## H at the coincidence interface of Ru(0001) with Ti-terminated TiN(111), one solute atom per 1.01 nm², matched at 16:13 surface cells, rotated by 13.9°, TiN strained by 0.3% and 0.3%
PBEsol results
remark: the same calculation in r2SCAN missed its lab check; an idealized interface, with no sites tried inside the TiN; the conductor would break within itself first
Rice-Wang strengthening energy per solute atom (positive = strengthening, negative = embrittling), solute remaining on the TiN surface: -1.01 eV

## free-standing 2H-WS₂ monolayer with La at the W site
r²SCAN+rVV10 results
remark: such values missed their lab check
(+1/0) CTL above the VBM: -0.08 eV
(+1/0) CTL below the CBM: 2.05 eV
ε(+1/0) vs. vacuum: -6.03 eV
(0/-1) CTL above the VBM: 0.89 eV
(0/-1) CTL below the CBM: 1.09 eV
ε(0/-1) vs. vacuum: -5.07 eV

## Al₂O₃/In-terminated InP(001), O atom (bonded to 4 Al at 1.87 to 1.93 Å; 4.4 Å into the amorphous Al2O3 from the interface) in a stack
r²SCAN ΔSCF on HSE06 geometries results
remark: atoms' shifts narrowly missed their lab check; one small model of the interface
ΔBE(O 1s) vs. the amorphous Al₂O₃ interior mean: 0.34 eV

## amorphous SiO₂ with a surface OH density of 4.1 nm⁻², band of the bend of OH bonded to Si (mixed with the Si-O stretch of OH bonded to Si; motion of the slab's own bonds; the higher in wavenumber of 2 such; one mode per cell) at the reacting site before the step O-H* + SiH2I2 → O-SiH2I* + HI, simulation cell of 1.5 nm²
rev-vdW-DF2 results
remark: not checked against measurements; one small patch, and a learned potential made the glass; less sure, as it couples to atoms that were held
infrared intensity per cell for polarization perpendicular to the surface: 87 km/mol

## (010)-oriented freestanding β-Ga₂O₃ (C2/m) film 9 cation layers thick, indices in the a, b, c = 12.2, 3.0, 5.8 Å setting, adsorbate-free
one-shot HSE06 on r²SCAN+rVV10 orbitals and geometries results
remark: not checked against measurements
surface energy per unit area (mean of both faces): 1.4 J m⁻²
energy relative to the bulk β (C2/m) phase: 347.6 meV per cation

## adsorbed B2 on Al/Ni-terminated NiAl(110)
rev-vdW-DF2 results
remark: this method missed its lab check; the surface itself rearranges
energy of formation from BH₃(g) and H₂(g): -0.77 eV

## molybdenite (MoS₂) in P6₃/mmc, #194, Alᵢ
DD-RSH-CAM results
remark: a further charge may be stable; a lower state may be missing; this method missed its lab check
lowest stable net charge: 0.00 e

## a free-standing (110) film of 6 cation layers cut from non-polar orthorhombic (Pbcn) Hf0.5Zr0.5O2, indexed on a 5.0 × 5.7 × 5.2 Å cell, Hf and Zr in alternate planes, bare
r²SCAN+rVV10 results
remark: not checked against measurements
effective CN in cation plane 1, numbered from the surface inward and averaged over both faces: 5.3
effective CN in cation plane 2, numbered from the surface inward and averaged over both faces: 5.9
effective CN in cation plane 3, numbered from the surface inward and averaged over both faces: 5.8